{"compound": "YCu2AgP2", "space_group": "P-3m1", "method": "DFT-r2SCAN", "states at the Fermi level [per eV per atom]": 0.085}